CH3F adsorbed on Al/Ru-terminated RuAl(110); detailed balance with unit sticking on optB88-vdW//rev-vdW-DF2 (remark: the same calculation in rev-vdW-DF2 missed its lab check on binding energies); log10 of the desorption rate constant in s⁻¹ (200 °C) 11.7; log10 of the desorption rate constant in s⁻¹ (300 °C) 12.0; log10 of the desorption rate constant in s⁻¹ (400 °C) 12.3
interstitial H in amorphous In-Si oxide (In:Si = 5:1), mean over 8 sites with 1 In around the site; HSE06 (remark: a learned potential made the glass; not checked against measurements; in r2SCAN it would probably ionise first at some sites); lowest single-hop barrier (charge -1, H moves among the metals) 0.76 eV
solid Cr(C7H8)(C7H5N) (C7H8 has SMILES Cc1ccccc1, C7H5N has SMILES N#Cc1ccccc1), orthorhombic molecular crystal in Pbca with 8 formula units in the unit cell; rev-vdW-DF2 (remark: this method missed its lab check on differences between like compounds; this functional's sublimation energies depend on the pseudopotentials); static sublimation energy (no vibrations) 112.2 kJ/mol; sublimation enthalpy at 298 K 106.5 kJ/mol; energy to separate the crystal into unrelaxed molecules 114.2 kJ/mol; energy change of a free molecule on relaxing from its shape in the crystal -2.1 kJ/mol
Al(CH₃)₂Cl* → Al(CH₃)₂* + Cl* on Al/Co-terminated CoAl(110) with 6.6 preadsorbed CH₃ per nm², surface cell area 0.91 nm²; RPBE//rev-vdW-DF2 (remark: the layer rearranges into a higher form than its reference, and a lower one may exist; an adsorbed state may be short-lived; the barrier may be too high, as the path starts above the reactants' lowest state; the saddle has no imaginary mode on a rigid slab; the reactant is unbound in this method, so this means little); activation barrier from the adsorbed reactant 0.85 eV
bare wurtzite ZnO(10-10), ordered monolayer of the thiol C12H23F3S (R-SH → RS* + H*, R = 12,12,12-trifluorododecyl, H* on a surface anion), 3.98 molecules per nm², 2 per cell; rev-vdW-DF2; number of gauche bonds in the tails 0 per cell; mean number of bonds to the surface 1.5 per molecule; mean bond length from the molecule's S to the surface's Zn 2.34 Å
tetragonal Ru₂Al₃ (I4/mmm, No. 139), vacancy-assisted silver migration, substitutional on the Al site, paired with V_Al; PBEsol on r²SCAN geometries (remark: not checked against measurements); solute-vacancy binding energy (positive if they attract) 0.17 eV
single bismuth atom on the (100) face of gold; transition-state theory on r²SCAN+rVV10 (remark: this method missed its lab check on barriers); rate per path of hopping in the easiest direction (25 °C) 0.011 s⁻¹; rate per path of hopping in the easiest direction (100 °C) 7.6 s⁻¹; rate per path of hopping in the easiest direction (250 °C) 14000 s⁻¹; rate per path of hopping in the easiest direction (400 °C) 850000 s⁻¹
I-substituted H/4H-SiC(0001) (one H atop each outermost Si, 12.2 H per nm² replaced), 0.98 nm² surface cell; r²SCAN+rVV10 (remark: a rebuilt layer, which a real surface needn't reach; on the hexagonally stacked one of this polytype's two terraces); mean Bader charge before the modification (surface Si bonded to 1 I of the added atoms) 2.87 e; mean Bader charge after the modification (surface Si bonded to 1 I of the added atoms) 2.71 e; mean length of the intact back bonds to C before the modification (surface Si bonded to 1 I of the added atoms) 1.879 Å; mean length of the intact back bonds to C after the modification (surface Si bonded to 1 I of the added atoms) 1.837 Å
HF₂⁻-mediated Si–O bond scission in aqueous SiF₃-OZr(OH)₃ (a molecular model of zirconium silicate), 3 additional explicit H₂O, etchant at 1 mol L⁻¹, associative reaction path; r²SCAN-D4/SMD//B3LYP-D4 (remark: this method missed its lab check; includes the metal's uptake of water; the metal may hold too few waters; forms with a further bridge, which can be much lower, were left out); Gibbs energy of the reactant complex relative to the separated reactants (25 °C) -44.4 kJ/mol; Gibbs energy of the first transition state relative to the separated reactants (Si-F forms, 25 °C) -36.9 kJ/mol; Gibbs energy of the first intermediate relative to the separated reactants (adduct, 25 °C) -70.4 kJ/mol; Gibbs energy of the second transition state relative to the separated reactants (H transfer, 25 °C) -45.2 kJ/mol; Gibbs energy of the second intermediate relative to the separated reactants (adduct, 25 °C) -55.0 kJ/mol; Gibbs energy of the third transition state relative to the separated reactants (Si-F forms, 25 °C) -35.7 kJ/mol
gas-phase abstraction channel Ni(tmeda)Cl₂ + Cl → Ni(CH₃N(CH₂)CH₂CH₂N(CH₃)CH₃)Cl₂ + HCl, tmeda: tetramethylethylenediamine; ωB97M-V//ωB97X-D3(BJ) (remark: spin-contaminated); Eckart tunneling factor at the highest transition state (100 °C) 1.9; Eckart tunneling factor at the highest transition state (200 °C) 1.5; Eckart tunneling factor at the highest transition state (300 °C) 1.3; Eckart tunneling factor at the highest transition state (400 °C) 1.2
cubic Y2O3 (Ia-3), Ge on Y's site next to Ge on Y's site, in its lowest form at each charge; r2SCAN (remark: its two charges lie on unlike sites or axes; not checked against measurements); transition level above valence band (+2/0) 2.58 eV; pressure coefficient of the transition level's height above the valence band (+2/0) 45 meV/GPa; pressure coefficient of the transition level's depth below the conduction band (+2/0) -18 meV/GPa
amorphous SiO2 with 4.1 OH per nm², band of the antisymmetric C-H stretch of CH3 bonded to Si (4 modes per cell) at the reacting site after the step O-H* + SiMe3(NEt2) → O-SiMe2(NEt2)* + CH4, 1.5 nm² cell; rev-vdW-DF2 (remark: such values missed their lab check in r2SCAN+rVV10; one small patch, and a learned potential made the glass; the product may have lower forms); harmonic wavenumber (intensity-weighted mean) 3016 cm-1
clean (111) surface of rhodium, reacted GaCl3 (split into ClGa (on Rh) and 2 × Cl (on Rh)), surface coverage 1.01 nm⁻²; r²SCAN on r²SCAN+rVV10 geometries (remark: other products may be lower); work function with the adsorbate 5.47 eV
cubic MgO (Fm3̄m, No. 225), B_Mg–F_O complex, charge 0, Cs symmetry, local vibrational mode: the highest of 2; r2SCAN; share of the mode's kinetic energy (on the defect's B) 0.69; share of the mode's kinetic energy (on an O 1.47 Å from the defect's B, the higher in share of 2 such) 0.15; share of the mode's kinetic energy (on an O 1.47 Å from the defect's B, the lower in share of 2 such) 0.13; angle of the motion from a ⟨111⟩ direction (for the defect's B) 14 degrees
polar Pca2₁ phase of HfO₂ with 6.25 cat.% Sc and compensating vacancies on 1.56% of O sites, εxx = εyy = -2% referred to the polar phase's (111) plane, this phase's own lowest-energy orientation, one SQS realization, Hf₃₀Sc₂O₆₃; r²SCAN+rVV10 (remark: not checked against measurements); shortest edge of the pseudocubic cell 4.989 Å; middle edge of the pseudocubic cell 5.023 Å; longest edge of the pseudocubic cell 5.176 Å
bare Ta(110), ordered monolayer of the carboxylic acid C7H5F9O2 (R-COOH → RCOO* + ½ H2, R = 1H,1H,2H,2H-perfluorohexyl), 3.26 molecules per nm², 1 per cell; rev-vdW-DF2 (remark: a carboxylate has bent over, and binds through its carbon too); number of gauche bonds in the tails 0 per cell; mean number of bonds to the surface 7 per molecule; mean bond length from the molecule's O to the surface's Ta 2.13 Å; mean bond length from the molecule's C to the surface's Ta 2.60 Å
interstitial H near the interface of amorphous Al2O3 on ZnO(11-20), 4.2 Å into the amorphous Al2O3 from interface 2, bonded to 1 O at charge +1, bonded to 1 Al at charge -1, Fermi level at the VBM of ZnO, against H2 molecules; HISS (remark: one site in one model; includes a wider rearrangement of the stack; not converged with the cell's size; not checked against measurements); formation energy (charge +1) -4.25 eV
monoclinic HfO₂, Nb_Hf–Si_Hf complex, spin-polarized, total moment 1 μB at charge state 0 and 2 μB at charge state -1, not the lowest-energy structure but a metastable one at charge state 0; r2SCAN (remark: this method missed its lab check); transition level above valence band (0/-1) 3.59 eV; transition level below conduction band (0/-1) 0.99 eV
tetragonal BaTiO₃, Ag_Ba; r2SCAN (remark: the perfect host is probably unstable at 0 K); Bader charge of the Ag atom (defect charge +1) 1.14 e; Bader charge of the Ag atom (defect charge -1) 0.70 e
monoclinic ZrO₂ (P2₁/c, No. 14), C_O–N_O complex, charge +2, spin 1/2, on the O site with 3 Zr at a mean 2.09 Å and the O site with 3 Zr at a mean 2.09 Å, about C1 symmetry, nucleus: O with 3 Zr at 2.08 to 2.18 Å, 2.64 Å from the atom with the most spin; DD-PBE0 on HSE06 geometries; isotropic ¹⁷O hyperfine coupling a -1.18 MHz; axial ¹⁷O hyperfine coupling b (A∥ = a + 2b) -2.36 MHz; quadrupole coupling eQVzz/h of ¹⁷O 0.74 MHz; net spin on the atom (in its Voronoi cell) 0.018 electrons
ZnInGaO4 (R3m), F on O's site, ordered model, (1 Ga + 3 Zn)-coordinated O site, charge +1, no free-carrier scattering, 1e20 defects/cm³; r²SCAN + T-matrix and Boltzmann transport (remark: this method missed its lab check on dopants that give free carriers; the defect's scattering is probably a little low; the real, disordered material conducts heat much less well); mean phonon-defect scattering rate from the force-constant change alone (0.5 THz) 0.0089 ns⁻¹; mean phonon-defect scattering rate from the force-constant change alone (1 THz) 0.26 ns⁻¹
A-type La₂O₃, Al_La–Ge_La complex, charge 0, spin 1/2, about C1 symmetry, nucleus: Al with 4 O at 1.77 to 1.86 Å, part of the defect, 3.21 Å from the atom with the most spin; HSE06 (remark: this charge is never the stable one; the isotropic part lacks core polarization); principal ²⁷Al hyperfine value (smallest in size) 6.33 MHz; principal ²⁷Al hyperfine value (middle in size) 6.53 MHz; principal ²⁷Al hyperfine value (largest in size) 10.9 MHz
gaseous SiH3(Me-amd), name: (N,N'-dimethylacetamidinato)silane; binary-encounter-Bethe (BEB) theory on Hartree-Fock orbitals with an ωB97M-V threshold (remark: this method missed its lab check); peak total electron-impact ionization cross section 18.0 Å²
amorphous oxide with a metal composition of In:Ga:Zn = 3:2:1, Zn atom (with a share of the trapped electrons; neighbours O at 2.01, 2.09 and 2.11 Å; nearest metal Ga at 2.65 Å; 1.59 Å from the defect) at an O vacancy (charge 0; the missing O was bonded to 1 In, 1 Ga and 1 Zn; nearest metals Zn at 1.6 Å, Ga at 1.6 Å, In at 2.2 Å, Ga at 3.2 Å and Ga at 3.7 Å); HSE06 on r²SCAN geometries (remark: such values missed their lab check; a learned potential made the glass); quadrupole coupling C_Q of ⁶⁷Zn -20.4 MHz; field-gradient asymmetry η 0.74
reaction in water of the H₂F₃⁻ anion with the silicon nitride model compound Si(NH₂)(OH)₂-NHSiH₃ to break the Si–N bond, 3 additional explicit H₂O, etchant at 1 mol L⁻¹, associative reaction path; ωB97M-V/C-PCM//B3LYP-D4 (remark: this method missed its lab check); Gibbs energy of the product complex relative to the separated reactants (25 °C) -66.0 kJ/mol
clean (111) surface of iridium, C atom (in CH2O; bonded to 2 H and O, and to Ir of the surface) of the adsorbed product of the step OMe* → H2C=O* + H* (earlier: OMe is adsorbed alone), surface coverage 0.98 nm⁻²; PBEsol ΔSCF on r²SCAN+rVV10 geometries (remark: the product may have lower forms); core-level C 1s binding energy (from the Fermi level, calibrated to one measured line) 284.46 eV
amorphous-phase Hf₂Si₂O₅N₂, reaction Si-O + NH3 → Si-NH2 + H-O of one molecule with one Si-O bond, at one Si–O bond, 1.59 Å long, picked to give a low transition state, the attacked Si bound to 3 O and 1 N and the leaving O bound to 1 Si and 1 Hf at 132° to the bond; r²SCAN on r²SCAN+rVV10 geometries (remark: barely checked against measurements; a learned potential made the glass; other bonds change too; probably about 0.2 eV too low, to judge by coupled cluster on molecules; the search is unsure in glasses with a metal; the highest of 3 saddles; includes the molecule's move from another atom, where it may react more easily); activation barrier (from the molecule's lowest state beside the bond) 1.93 eV
arsenic incorporated at one Si lattice site 5.3 Å beneath the ZrSi₂(021) surface (Si-terminated), c shortest, b longest axis (c < a < b); rev-vdW-DF2; height of As above the clean surface's top atoms -5.26 Å; displacement of As from the lattice site 0.03 Å; distance from As to the nearest Si 2.67 Å; distance from As to the nearest Zr 2.79 Å; Bader charge of As -0.81 e; largest displacement of a host atom 0.10 Å
SnF4(001), reaction SnI* + F* + HI(g) → SnI2* + HF(g) at a top Sn atom (originally bonded to 6 F), 1.65 nm² cell; HSE06-D3(BJ)//r²SCAN+rVV10 (remark: not checked against measurements; a state may be metastable); reaction energy of the ligand's uptake 0.44 eV
amorphous gallium-zinc oxide (5:1 Ga:Zn), Zn atom (neighbours O at 1.96, 1.96, 2.07 and 2.08 Å; nearest metal Ga at 2.92 Å; 3.93 Å from the defect) at an O vacancy (charge +2; the missing O was bonded to 3 Ga; nearest metals Ga at 1.5 Å, Ga at 2.0 Å, Ga at 2.8 Å, Ga at 3.0 Å and Ga at 3.4 Å); HSE06 ΔSCF on r²SCAN geometries (remark: not checked against measurements; a learned potential made the glass; without the cell's charged background, about 0.2 eV higher per unit of positive charge); core-level Zn 2p binding-energy shift (relative to its element's mean in the defect-free film) -0.26 eV
amorphous indium-zinc oxide (2:1 In:Zn), O atom (bonded to 4 In; 2.76 Å from the defect) (the lower in coupling of 2 such) at an O vacancy (charge +2; the missing O was bonded to 4 In; nearest metals In at 2.3 Å, In at 2.4 Å, In at 2.5 Å, In at 2.8 Å and Zn at 3.4 Å); LAK on r²SCAN geometries (remark: such values missed their lab check; a learned potential made the glass); quadrupole coupling C_Q of ¹⁷O -2.09 MHz
bare diamond(100), with symmetric dimers (2×1), C atom (bonded to 3 H and C; C-C 1.49 Å) of intact adsorbed acetylacetone (enol), surface coverage 0.99 nm⁻²; r²SCAN ΔSCF on r²SCAN+rVV10 geometries (remark: at best metastable, as a reacted form is lower); core-level C 1s binding energy (from the vacuum level of the adsorbate-free surface, calibrated to one measured line) 290.38 eV; core-level C 1s binding-energy shift (relative to the substrate's own line) -0.58 eV; initial-state part of the C 1s shift (relative to the substrate's own line) -1.75 eV; final-state (screening) part of the C 1s shift (relative to the substrate's own line) 1.17 eV